tetragonal RaCrS₂ in P4/nmm, no. 129 ((110)-layered antiferromagnetic order) was studied in HSE03, where its calculated band gap equals 1.46 eV.
Within HSE06, PtGeO2 in P4/nmm is found to have a calculated band gap of 0.00 eV.
Within vdW-DF3-opt1, W2AlC in P63/mmc is found to have a calculated band gap of 0.00 eV.
Within evGW0@r2SCAN, orthorhombic Pb₂CdS₂Se in Imm2, no. 44 (applied [001]–[100] shear of +1.5%) is found to have a calculated band gap of 1.14 eV.
MgCdZn4O6 in P3m1 was studied in evGW@r2SCAN, where its calculated band gap equals 2.16 eV.
Sc4CoCu2Ga in R-3m (+2.4% biaxial strain in the (10-10) plane) was studied in HSE06, where its calculated band gap equals 0.00 eV.
Within optB86b-vdW, rhombohedral Bi₃InS₆ in R3m, no. 160 is found to have a calculated band gap of 0.88 eV.
trigonal BaSbAsO₆ in P3̄1m, no. 162 was studied in HSE06, where its calculated band gap equals 4.55 eV.
Sc2Hg3Sb4 in P-43m was studied in HSE06, where its calculated band gap equals 0.95 eV.
trigonal NaBaLaBr₆ in P3, no. 143 (-0.5% equibiaxial strain in (0001)) was studied in M08-HX, where its calculated band gap equals 7.25 eV.
Within HSE06, hexagonal MgSnSSe in P6₃mc, no. 186 (using the CdSnSSe cell parameters) is found to have a calculated band gap of 1.86 eV.
Rb2WClI2Br3 in Fmm2 (+0.5% uniaxial strain along [100]) was studied in HSE06 (remark: doubtful), where its calculated band gap equals 0.27 eV.
rhombohedral ordered Ga₂Si₁.₅Ge₀.₅O₇ in R3̄m, no. 166 was studied in GW (G0W0 from PBE), where its calculated band gap equals 3.53 eV.
monoclinic CuSnGeO₅ in C2/c, no. 15 was studied in HSE06, where its calculated band gap equals 3.42 eV.
MgV2Se4 in C2/m was studied in TM, where its calculated band gap equals 0.00 eV.
cubic LaPd₃B in Pm3̄m, no. 221 was studied in AM05, where its calculated band gap equals 0.00 eV.
Within HSE06, trigonal SrNiSO₆ in P312, no. 149 (biaxially strained by +1% in the (0001) plane, cell otherwise fixed) is found to have a calculated band gap of 2.95 eV.
Within BEEF-vdW, rhombohedral ordered Ba₀.₅Sr₀.₅HfO₃ in R3m, no. 160 (using the BaSrTi₂O₆ cell parameters) is found to have a calculated band gap of 3.99 eV.
Within PBEsol, AlSiSb in P3m1 (-1.5% biaxial strain in the (11-20) plane) is found to have a calculated band gap of 0.00 eV.
rhombohedral MgPd₄O₈ in R3̄m, no. 166 (applied [112̄0]–[11̄00] shear of +1.2%) was studied in HSE03+SOC (remark: doubtful), where its calculated band gap equals 0.57 eV.
hexagonal zinc polonide in P6₃mc, no. 186 (biaxially strained by +3% in the (0001) plane, cell otherwise fixed) was studied in BLYP, where its calculated band gap equals 0.00 eV.
Within WC, tetragonal Sr₃HfTiO₇ in I4mm, no. 107 (+0.75% equibiaxial strain in (110)) is found to have a calculated band gap of 1.81 eV.
Within HSE12s, CaNiCl6 in R-3 is found to have a calculated band gap of 1.96 eV.
tetragonal HgTa₂O₆ in P4₂/mnm, no. 136 (+3% equibiaxial strain in (001)) was studied in Hartree-Fock, where its calculated band gap equals 12.23 eV.
tetragonal Gd₂MoO₂ in I4/mmm, no. 139 (uniaxial [001] strain of +2%, laterally clamped) was studied in r2SCAN-L, where its calculated band gap equals 0.00 eV.
trigonal Sn₃SeTe₂ in P3̄m1, no. 164 was studied in AM05, where its calculated band gap equals 0.00 eV.
Within SOGGA11, tetragonal CsCu₂P in I4₁/amd, no. 141 is found to have a calculated band gap of 0.85 eV.
Within OFR2, W6NiGa in Pm-3 (+3.6% biaxial strain in the (110) plane) is found to have a calculated band gap of 0.00 eV.
orthorhombic sodium thioarsenate in Pmn2₁, no. 31 (using the Ag₃AsS₄ cell parameters) was studied in PBE0, where its calculated band gap equals 3.71 eV.
Within HSEsol, Yb2NiPdSb2 in P-4m2 is found to have a calculated band gap of 0.00 eV.
rhombohedral ordered In₀.₁₂₅Ga₀.₃₇₅Al₀.₅Sb in R3m, no. 160 was studied in mTASK, where its calculated band gap equals 0.88 eV.
triclinic TeSe₃O in P1, no. 1 (+4.5% strain applied along the [010] axis) was studied in B3PW91, where its calculated band gap equals 2.21 eV.